Calculated properties

Compound	Symmetry	Case	Method	Mean atomic volume [A^3/atom]
B6AsN5	P31m	-	DFT-r2SCAN	7.1
Ag₂KSbSe₄	I4̄2m	+1% (100) biaxial strain	DFT-PBEsol	28.3